Calculated properties

- pristine Mo(110), surface Mo atom (bonded to 10 Mo, and to P of the adsorbate; level with the adsorbate-free surface's top heavy atom; one of 2 alike) beside reacted PCl3 (split into P (on Mo) and 3 × Cl (on Mo)), coverage 0.89 per nm²: r2SCAN on r2SCAN+rVV10 geometries (remark: other products may be lower) ground-state Bader charge of Mo 0.15 e, Bader atomic charge q(Mo) in the core-hole final state, hole charge counted -0.33 e, CLS_max − CLS_min for Mo 3d5/2 over like atoms (initial state) 0.14 eV